DFT-PBE predicts that zinc-blende GaAs (F-43m) (+4.5% uniaxial strain along [110]) has a strain energy Es of 13.58 meV/atom and a tension-positive uniaxial stress of 4.051 GPa.

vdW-DF2 predicts that YScN2 (P4/mmm) (uniaxial [110] strain of +1%) has a strain energy Es of 1.077 meV/atom and a tension-positive uniaxial stress of 2.506 GPa.

DFT-PBEsol predicts that Ru4Ge3Sn (R3) (+2.4% biaxial strain in the (0001) plane) has a strain energy Es of 17.14 meV/atom and an average in-plane normal stress (+ tensile, − compressive) of 7.785 GPa.

DFT-PBEsol predicts that a sheet of GaAlTe2 (+0.8% biaxial strain in its plane) has a strain energy Es of 0.966 meV/atom and a mean in-plane 2D stress (positive = tensile) of 0.622 N/m.

MACE-MPA-0 (machine-learned potential) predicts that Na3AsS4 (sodium thioarsenate) (P-42_1c) ((100) biaxial strain, ε = -2.4%) has a strain energy Es of 3.824 meV/atom and an average in-plane normal stress (+ tensile, − compressive) of -1.120 GPa.

PET-OMat-S+D3(BJ) (machine-learned potential) gives Cu2InGaO4 (P-3m1) (+3% shear strain between [11-20] and [1-100]) a strain energy Es of 1.663 meV/atom and a σ_shear of 1.438 GPa.

revPBE+D3(BJ) gives GaAl2As3 (P3m1) ((0001) biaxial strain, ε = +0.5%) a strain energy Es of 0.532 meV/atom and an average in-plane normal stress (+ tensile, − compressive) of 0.820 GPa.

MACE-MPA-0 (machine-learned potential) gives Nb2AsP3 (Cm) (uniaxial [001] strain of -1.5%) a strain energy Es of 2.268 meV/atom and a tension-positive uniaxial stress of -2.879 GPa.

PET-MAD-S 1.6 (machine-learned potential) gives AgCdInSb2 (Cmc2_1) ((001) biaxial strain, ε = +1%) (remark: doubtful: it relaxed to a cell whose proportions differ from the given one's by over 8%) a strain energy Es of 1.289 meV/atom and an average in-plane normal stress (+ tensile, − compressive) of 0.745 GPa.

DFT-PBEsol predicts that Cd4HgTe5 (I-4) (+2% (001) biaxial strain, out-of-plane dimension fixed) has a strain energy Es of 7.212 meV/atom and an average in-plane normal stress (+ tensile, − compressive) of 1.613 GPa.

DFT-PBEsol gives Cd6S5Te (P3m1) ((0001) biaxial strain, ε = -0.75%) a strain energy Es of 1.113 meV/atom and an average in-plane normal stress (+ tensile, − compressive) of -0.722 GPa.

DFT-PBE gives a sheet of CaH2O2 (isotropic in-plane strain of +3%) a strain energy Es of 6.637 meV/atom and a mean in-plane 2D stress (positive = tensile) of 1.674 N/m.

PBE+D3(BJ) predicts that Hf3S4Se2 (P-3m1) (-1% biaxial strain in the (0001) plane) has a strain energy Es of 2.190 meV/atom and an average in-plane normal stress (+ tensile, − compressive) of -1.411 GPa.

DFT (LDA) predicts that La2PbSnO6 (R-3) (+2% (0001) biaxial strain, out-of-plane dimension fixed) has a strain energy Es of 11.88 meV/atom and an average in-plane normal stress (+ tensile, − compressive) of 5.969 GPa.

DFT-PBEsol gives PbZrO3 (PZO) (Amm2) (+3% (001) biaxial strain, out-of-plane dimension fixed) (remark: doubtful) a strain energy Es of 25.85 meV/atom.

rVV10 gives TiPBr (P-6m2) (+1.5% biaxial strain in the (0001) plane, other dimensions held) a strain energy Es of 4.689 meV/atom and an average in-plane normal stress (+ tensile, − compressive) of 2.065 GPa.